The band of the O-H stretch of hydrogen-bonded OH bonded to Si (the 2nd highest in wavenumber of 3 such; one mode per cell) at the reacting site before the step O-H* + SiMe3Cl → O-SiMe3* + HCl on amorphous SiO₂ surface model (OH coverage = 4.1 nm⁻²) (slab model with a cell area of 1.5 nm²) was studied in PBEsol (remark: one small patch, and a learned potential made the glass), where its average length of the stretching bonds equals 0.994 Å. The band of the Si-Cl stretch of Cl bonded to Si (mixed with the motion of the slab's own bonds; one mode per cell) at the reacting site before the step Cl* + H* → HCl(g) (with one atom from each of two neighbouring top atoms that aren't dimerised (SiH-Cl and GeH-H); each site atom also has an outer H) on otherwise H-covered Si(001)-2×1 (2.4 nm² cell) was studied in r2SCAN+rVV10, where its average length of the stretching bonds equals 2.072 Å and its Cartesian interatomic force constant along the bond equals 13.7 eV/Å².